Simulation summary

* Mg2LaPd [#63]: r2SCAN meta-GGA lattice parameter along the a axis 4.334 Å, lattice parameter b 10.49 Å, unit-cell parameter c 8.362 Å
* Ru3PtPd2Si3 [Pm], Ag substituting for Pt, 1 in 4: r2SCAN meta-GGA lattice parameter along the a axis 6.108 Å, lattice parameter b 3.762 Å, unit-cell parameter c 6.127 Å, average nearest-neighbor distance at the 12-coordinate dopant site 2.754 Å, per-atom volume change ΔV/V0 0.441 %
* tungsten diphosphide [#12], Y dopant on a W site (Y_W), 1/12 substitution: r2SCAN meta-GGA lattice parameter along the a axis 8.595 Å, lattice parameter b 3.233 Å, unit-cell parameter c 7.502 Å, average nearest-neighbor distance at the 11-coordinate dopant site 2.828 Å, per-atom volume change ΔV/V0 3.170 %
* Ge3S2Se [P21/m], P substituting for S (site 1 of 2), 12.5% P: r2SCAN+rVV10 lattice parameter along the a axis 5.675 Å, lattice parameter b 3.614 Å, unit-cell parameter c 12.83 Å, average nearest-neighbor distance at the 3-coordinate dopant site 2.441 Å, per-atom volume change ΔV/V0 -0.306 %
* Hf2Zr2NbS10 [P3m1]: r2SCAN+D3(BJ) lattice parameter along the a axis 3.599 Å, unit-cell parameter c 29.27 Å
* scandium monotelluride [#194], In dopant on a Sc site (In_Sc), 1/16 substitution: r2SCAN meta-GGA lattice parameter along the a axis 4.162 Å, unit-cell parameter c 13.86 Å, average nearest-neighbor distance at the 6-coordinate dopant site 3.069 Å, per-atom volume change ΔV/V0 2.254 %
* ordered Si0.5Ge0.25Sn0.25 [#42]: r2SCAN meta-GGA lattice parameter along the a axis 4.055 Å, lattice parameter b 9.710 Å, unit-cell parameter c 10.33 Å, density 4.040 g/cm³, average nearest-neighbor distance 2.450 Å, shortest distance between non-H atoms 2.391 Å
* hexagonal InGaO3 [P63/mmc], Ir substituting for In, 1 in 8: r2SCAN meta-GGA lattice parameter along the a axis 3.312 Å, unit-cell parameter c 11.99 Å, average nearest-neighbor distance at the 6-coordinate dopant site 2.082 Å, per-atom volume change ΔV/V0 -0.979 %
* Cs2KIrF6 [#225]: HSE06 hybrid DFT lattice parameter along the a axis 9.178 Å, density 5.251 g/cm³, average nearest-neighbor distance 2.318 Å, minimum nearest-neighbour distance 2.013 Å
* Sr3InO [#221]: r2SCAN meta-GGA lattice parameter along the a axis 5.200 Å
* TiVGe [#129], Sn dopant on a Ge site (Sn_Ge), 1/8 substitution: r2SCAN meta-GGA lattice parameter along the a axis 3.598 Å, unit-cell parameter c 7.088 Å, average nearest-neighbor distance at the 9-coordinate dopant site 2.702 Å, per-atom volume change ΔV/V0 2.220 %
* ZrGe2Si3N8 [#44], O dopant on a N site (O_N) (next to 1 Ge and 3 Si), 1/16 substitution: r2SCAN meta-GGA lattice parameter along the a axis 5.795 Å, lattice parameter b 5.890 Å, unit-cell parameter c 8.182 Å, average nearest-neighbor distance at the 4-coordinate dopant site 2.229 Å, per-atom volume change ΔV/V0 2.047 %
* Ag2BiO3 [#34], Zn dopant on an Ag site (Zn_Ag) (3-fold site), 1/8 substitution: DFT (PBEsol) lattice parameter along the a axis 6.036 Å, lattice parameter b 6.222 Å, unit-cell parameter c 9.600 Å, average nearest-neighbor distance at the 3-coordinate dopant site 1.903 Å, per-atom volume change ΔV/V0 0.031 %
* TaReSi [#157], Nb dopant on a Ta site (Nb_Ta), 1/9 substitution: r2SCAN meta-GGA lattice parameter along the a axis 6.830 Å, unit-cell parameter c 3.286 Å, average nearest-neighbor distance at the 11-coordinate dopant site 2.799 Å, per-atom volume change ΔV/V0 0.071 %
* Nb3Ir [Pm-3n], Co substituting for Nb, 1 in 24: r2SCAN meta-GGA lattice parameter along the a axis 5.125 Å, average nearest-neighbor distance at the 14-coordinate dopant site 2.945 Å, per-atom volume change ΔV/V0 -1.446 %
* SbS [P-3m1]: r2SCAN+D3(BJ) lattice parameter along the a axis 3.951 Å, unit-cell parameter c 22.60 Å